Computed values

Al<sub>3</sub>Pd<sub>2</sub>Fe [P-3m1, no. 164] | HISS (remark: not the ground state) | theoretical band gap: 0.00 eV
WScMgO<sub>4</sub> [Imma, no. 74] | HISS | theoretical band gap: 0.00 eV
CuSn2 [Pnnm], on the lattice of AuSn2 | DFT-HSE06 | theoretical band gap: 0.00 eV
EuC<sub>2</sub> [I4/mmm, no. 139], biaxially strained by +3% in the (001) plane | HSE12 (remark: doubtful) | theoretical band gap: 1.13 eV
zinc-blende CdSe [F-43m], -3% biaxial strain in the (111) plane | DFT-HSE06 | theoretical band gap: 1.45 eV; vs experiment: unstrained CdSe (zincblende, F-43m): band gap 1.7 eV (300 K)
MnCuAs [P4/nmm, no. 129], biaxially strained by -1% in the (001) plane | DFT-HSE06 (remark: not the ground state; doubtful: it relaxed to a cell whose proportions differ from the given one's by over 8%) | theoretical band gap: 0.00 eV
Hf<sub>3</sub>MgO<sub>4</sub> [Pm-3m, no. 221] | DFT-PBEsol | theoretical band gap: 0.00 eV
W<sub>6</sub>Ge<sub>2</sub>P [P-62m, no. 189] | r2SCAN-L | theoretical band gap: 0.00 eV